{"compound": "F6KMnNi", "space_group": "Imma", "method": "r²SCAN+U", "formation energy [eV per atom]": -2.69}
{"compound": "ThP2", "space_group": "Pnma", "method": "DFT (r2SCAN)", "formation energy [eV per atom]": -1.05}
{"compound": "SiTe2Tl", "space_group": "C2/m", "system": "spin-unpolarized", "method": "DFT (r2SCAN)", "formation energy [eV per atom]": -0.20}
{"compound": "Cs2Hg3I8·H2O", "space_group": "Cm", "method": "r²SCAN+rVV10", "formation energy [eV per atom]": -0.85}